Computed values

Crystal & Symmetry & Case & Theory & Result \\
\hline
Mg$_{2}$Ga$_{2}$S$_{5}$ & P-3m1, #164 & at 300 K & r²SCAN+rVV10 & κ$_{L}$ 9.9 W/(m·K); lattice thermal conductivity without isotope scattering 10 W/(m·K); phonon thermal conductivity κ$_{ph}$ in grains of size 100 nm 6.4 W/(m·K); lattice component of thermal diffusivity 5.4 mm²/s; constant-volume volumetric heat capacity ρc_v 1.84 MJ/(m³ K); heat-capacity-weighted anharmonic phonon linewidth as a percentage of frequency 1.3 \\
ZrGa & I4$_{1}$/amd, #141 & - & r2SCAN & phonon energy at which the cumulative resistivity at 77 K reaches 50% of its total 15 meV \\